With r²SCAN, we obtain for Zr₅NbMn₆ [#71] an avg. Bader vol. (Zr) of 17.5 Å³, an avg. Bader vol. (Nb) of 18.1 Å³ and an avg. Bader vol. (Mn) of 19.4 Å³.

Calculations on Fe₂MnSi [#123] with r²SCAN yield an avg. Bader vol. (Fe) of 11.1 Å³, an avg. Bader vol. (Mn) of 10.6 Å³ and an avg. Bader vol. (Si) of 13.7 Å³.

Calculations on C12H18Cl4N2OZn [P-1] with r²SCAN+rVV10 yield an avg. Bader vol. (N) of 13.2 Å³, an avg. Bader vol. (H) of 4.7 Å³, an avg. Bader vol. (Zn) of 12.3 Å³, an avg. Bader vol. (C) of 11.2 Å³, an avg. Bader vol. (O) of 19.1 Å³ and an avg. Bader vol. (Cl) of 32.4 Å³.

With r²SCAN, we obtain for K₄Hf₅O₁₂ [#164] an avg. Bader vol. (K) of 17.7 Å³, an avg. Bader vol. (Hf) of 10.5 Å³ and an avg. Bader vol. (O) of 14.8 Å³.